GGA-PBEsol run on Y-Sc compound Y₃Sc₇ (C2/m), (100) slab, 8.3 Å thick film finished: work function Φ = 3.12 eV
HSE run on ScTiIr, (001) film, about 8 Å thick (on the ordered crystal's own axes) finished: work function Φ = 3.15 eV
HSE run on Sn₆S₂SeTe₃(010) surface (C2/m), 19.3 Å thick film finished: work function Φ = 4.17 eV
HSE run on Sr-Ca-Zn compound Sr₂CaZn₉ (C2/m), (100) slab, 9.0 Å thick film finished: work function Φ = 2.93 eV
OFR2 run on CrB (chromium boride), (100) surface slab, approximately 9 Å thick finished: work function Φ = 4.50 eV
GGA-PBEsol run on TiMnSb (titanium manganese antimonide) (P6₃/mmc), (112̄0) slab, 9.0 Å thick film (remark: doubtful) finished: work function Φ = 4.23 eV
GGA-PBEsol run on YB₂C(010) surface (Pbam), 10.2 Å thick film finished: work function Φ = 3.34 eV
HSE run on Ag-In compound AgIn₅, (010) surface slab, ~13 Å thick, outermost In replaced by Cd finished: work function Φ = 4.01 eV
r²SCAN run on Nb-Pd compound Nb₈Pd, (001) surface slab, approximately 14 Å thick, {110} in cubic notation finished: work function Φ = 4.62 eV
HSE run on V-Ru compound V₇Ru₅ (Cmmm), (010) slab, 12.6 Å thick film finished: work function Φ = 4.85 eV
r2SCAN+SOC run on Sr-Pd-Au-Sn compound SrPdAuSn₂ (P4/nmm), (100) slab, 7.0 Å thick film finished: work function Φ = 3.82 eV
HSE run on Ca-Ti-Ir compound CaTi₂Ir₃ (P4/mmm), (110) slab, 8.6 Å thick film finished: work function Φ = 4.05 eV
GGA-PBEsol run on Ti-In compound Ti₅In (P6̄2m), (101̄0) slab, 13.1 Å thick film finished: work function Φ = 3.20 eV
GGA-PBEsol run on Ru-Co-Ni compound RuCoNi₂ (P6̄m2), (112̄0) slab, 6.4 Å thick film finished: work function Φ = 4.62 eV
HSE run on Sr2Cu3Al6, (10-10) film, about 13 Å thick (on the ordered crystal's own axes), with Au for the outermost Cu finished: work function Φ = 3.22 eV
GGA-PBEsol run on Ta-Rh compound Ta₈Rh, (110) surface slab, ~14 Å thick, outermost Ta replaced by V finished: work function Φ = 4.39 eV
DFT-LDA run on Ti-Ir compound Ti₂Ir (I4/mmm), (100) slab, 6.1 Å thick film finished: work function Φ = 3.32 eV
HSE run on VCo2Si3 (R3m), (11-20) surface, 5.6 Å film finished: work function Φ = 4.64 eV
rev-vdW-DF2 run on Pt-Ag compound PtAg₂, (101̄1) surface slab, film thickness ~11 Å, {511}-oriented with respect to the parent cubic axes, Au in place of the outermost Ag finished: work function Φ = 5.49 eV
GGA-PBEsol run on V-Ru-Fe compound V₃Ru₂Fe₂, (0001) surface slab, about 12 Å thick, orientation given in the ordered crystal's axes, with copper in place of the outermost iron finished: work function Φ = 4.40 eV
r²SCAN run on Sc6Sn2O (Fm-3m), (111) surface, 5.1 Å film finished: work function Φ = 3.79 eV
GGA-PBEsol run on Pt-Cu-Al compound Pt₆Cu₅Al (Cmmm), (010) slab, 5.9 Å thick film finished: work function Φ = 5.26 eV
r²SCAN run on Ti2Ru3Ga (P-3m1), (10-10) surface, 3.7 Å film finished: work function Φ = 4.31 eV
GGA-PBEsol run on MnPt5 (Cmmm), (010) surface, 11.7 Å film finished: work function Φ = 5.55 eV
HISS run on AgIn2Sn2 (I4mm), (100) surface, 13.0 Å film finished: work function Φ = 4.10 eV
GGA-PBEsol run on ScNi3Ga2 (P63/mmc), (10-10) surface, 3.5 Å film finished: work function Φ = 4.46 eV
r²SCAN run on La-Sc-Ni-Sn compound LaScNi₂Sn₂ (P3̄m1), (101̄0) slab, 3.8 Å thick film finished: work function Φ = 4.35 eV
HISS run on LaCu2P2 (P-3m1), (10-11) surface, 12.1 Å film finished: work function Φ = 4.39 eV
r2SCAN+SOC run on Mg-La-Zn compound MgLaZn (P6̄2m), (101̄0) slab, 19.1 Å thick film finished: work function Φ = 2.73 eV
GGA-PBEsol run on BaRu2O6 (P-31m), (11-20) surface, 7.9 Å film finished: work function Φ = 4.99 eV
TASK run on FeCo4 (I4/m), (101) surface, 7.6 Å film finished: work function Φ = 3.72 eV
HSE run on Fe-Co-Pt-Ni compound Fe₂CoPt₂Ni (P4mm), (110) slab, 7.5 Å thick film (remark: doubtful) finished: work function Φ = 4.61 eV